[Cu(Me-amd)]2 + O2 thermal ALD process for Cu on Cu(111), doses: 10 Pa for 2 s then 100 Pa for 10 s, with 5 s purges, Me-amd: N,N'-dimethylacetamidinate; a mean-field microkinetic model on r2SCAN+rVV10//rev-vdW-DF2 (worse than guessing on published processes) (remark: this model missed its lab check; the growth of metal is probably false, as such processes give oxides; the precursor already loosens a ligand as it lands; the model has no sink for the precursor's carbon, so any that stays limits growth; saturation is unsure, as dense layers rebuild the surface; unlimited, CVD-like growth from an endless supply of gas, with solid C favoured); net areal density of Cu atoms added per cycle at 400 °C: 240000 atoms/nm²